monoclinic HfO₂, complex formed by titanium at the hafnium position and barium at the hafnium position | HSE (remark: the host may rearrange around Ba_Hf–Ti_Hf(0); the host may rearrange around Ba_Hf(+1); a lower state of Ba_Hf(+1) may be missing) | binding energy (positive if they attract) (Fermi level at the host's own trapped hole's level): 0.25 eV
monoclinic O₂Zr, complex formed by niobium at the zirconium position and hafnium at the zirconium position | PBE0 | binding energy (positive if they attract) (Hf_Zr(0) + Nb_Zr(+1) → Hf_Zr–Nb_Zr(+1)): 0.01 eV | binding energy (positive if they attract) (Hf_Zr(0) + Nb_Zr(0) → Hf_Zr–Nb_Zr(0)): 0.00 eV | binding energy (positive if they attract) (Hf_Zr(0) + Nb_Zr(-1) → Hf_Zr–Nb_Zr(-1)): 0.01 eV
hafnium zirconium oxide (HfZrO₄) (space group Pc), complex formed by yttrium at the zirconium position and tungsten at the hafnium position, chemically ordered alloy | r²SCAN (remark: some electrons of W_Hf–Y_Zr(-7) may be the host's own; W_Hf–Y_Zr(-7) may not be converged; some electrons of W_Hf(-6) may be the host's own; W_Hf(-6) may not be converged; the host may rearrange around W_Hf(-6)) | binding energy (positive if they attract) (W_Hf(-6) + Y_Zr(-1) → W_Hf–Y_Zr(-7)): -0.31 eV
beta-Ga2O3 (space group C2/m), C on O's site next to Ti on Ga's site | HSE | binding energy (positive if they attract) (C_O(0) + Ti_Ga(+1) → C_O–Ti_Ga(+1)): -0.01 eV | binding energy (positive if they attract) (C_O(-1) + Ti_Ga(0) → C_O–Ti_Ga(-1)): 0.73 eV
alpha-quartz O₂Si, complex formed by phosphorus at the silicon position and carbon at the oxygen position | PBE0 (remark: C_O–P_Si(-1) is lower with its parts further apart) | binding energy (positive if they attract) (C_O(-2) + P_Si(+1) → C_O–P_Si(-1)): 3.10 eV